Calculated properties

* BaCaTi<sub>2</sub>O<sub>6</sub> (space group Amm2), -1.5% (001) biaxial strain: r²SCAN m<sub>e</sub>* 0.69 m₀
* HgZn2S2Se (space group Imm2): GLLB-SC m<sub>e</sub>* 0.12 m₀
* ScIn<sub>2</sub>GaO<sub>6</sub> (space group R3): r²SCAN m<sub>e</sub>* 0.30 m₀
* Al<sub>6</sub>P<sub>3</sub>As<sub>2</sub>Sb (space group C2): PBE+D3(BJ) m<sub>e</sub>* 0.28 m₀